Computed values

[r²SCAN] cupromolybdite (Cu3Mo2O9), interchange of one Cu atom and one Mo atom, charge: 0: E_f (close antisite pair) = 3.92 eV
[r2SCAN with HSE06 band edges] ZnInGaO4 [R3m, #160], vanadium-on-gallium substitution: ZPL for capture of a valence-band hole (initial charge state +1) = 1.70 eV, relaxation energy E_rel (hole capture, initial charge +1) = 0.77 eV, average phonon energy ⟨ħω⟩ for hole trapping at a defect of charge +1 = 76 meV, lower bound to the Huang-Rhys S factor for hole capture at a centre in charge state +1 = 10.2, classical energy barrier for hole capture by multiphonon emission at charge +1 = 0.28 eV, peak photon energy emitted if hole capture by the +1 charge state is radiative = 0.93 eV
[r2SCAN with HSE06 band edges] Ca4SiN4 [P21/c], O on N's site, site 4e at 0.09 0.75 0.51, in the growth that favours it most (remark: further charges may be stable): defect formation energy ΔH_D,q (q = +1, E_F = E_V) = -1.20 eV
[r²SCAN] Ti4Ta2C5 [C2/m, #12]: computed band gap = 0.00 eV
[HSE] Ba4TiSb4 [P4_2/nmc, #137], niobium-on-titanium substitution: transition level ε(+1/0) measured from the VBM = 0.92 eV, transition level ε(+1/0) measured down from the CBM = 0.17 eV
[r2SCAN with HSE06 band edges] Zn3Se2S [Cc]: Fermi-level limit for hole doping measured upward from the top of the valence band = -0.41 eV, depth of the n-type pinning level below E_C = -0.06 eV
[HSE] Cu2CdSnSe0.417S3.583 [I-42m, #121], randomly mixed alloy: computed fundamental gap including spin–orbit effects = 1.02 eV, computed bowing parameter b of the energy gap = 0.02 eV
[r2SCAN+rVV10] Cu2U3O8(CO3)2(OH)2·4H2O [P-1]: energy above the ground-state hull = 4 meV/atom, energy of cohesion = 5.11 eV atom⁻¹, mass per unit volume = 4.84 g/cm3, formation enthalpy with spin-orbit coupling = -1.826 eV atom⁻¹; vs experiment: density = 4.71 g/cm³ (roubaultite, calculated from X-ray cell)
[r²SCAN] ZrFe2Zn20(111) slab [Fd-3m, #227], top layer half a layer of Zn, then 3 Zn: E_vac − E_F = 4.34 eV
[r2SCAN with HSE06 band edges] NdSF [P4/nmm, #129], sulfur self-interstitial: free-to-bound emission linewidth at room temperature (electron capture in charge state +1) = 0.43 eV
[r²SCAN] BiVO4(001) slab [Pbcn, #60], top layer O, then O and BiV: direction-averaged surface stress (tensile positive) = 0.8 N/m
[r2SCAN with HSE06 band edges] w-BN [P63mc], N vacancy (remark: further charges may be stable): unpaired-electron count n_unp at a net charge of +3 = 0.00, unpaired-electron count n_unp at a net charge of +2 = 1, unpaired-electron count n_unp at a net charge of +1 = 0.00, unpaired-electron count n_unp at a net charge of -3 = 0.00
[HSE] zinc-blende SiC, complex formed by a hydrogen interstitial and a vacant silicon site (remark: v_Si–H_i(+1) can rearrange into a lower defect; v_Si–H_i can rearrange into a lower defect; v_Si(+1) can rearrange into a lower defect; v_Si can rearrange into a lower defect): E_b (p-type limit, E_F = E_v, positive if bound) = 2.56 eV
[r²SCAN] DyBi2O4Br [P4/mmm], (001) surface, ending in half a plane of Br over Bi: surface energy per unit area = 0.36 J/m2
[r2SCAN+rVV10 with HSE06 band edges] Bi2MgSe4 [R-3m], Tm on Bi's site, in the growth that favours it most: ΔH_f (E_F = E_VBM + E_g/2) = 0.24 eV
[r2SCAN+rVV10 with HSE06 band edges] CsTmZnTe3 [Cmcm, #63], zinc on the thulium site, under the most favorable growth conditions for the defect (remark: further charges may be stable): ΔH_f (E_F = E_VBM + E_g/2) = 0.49 eV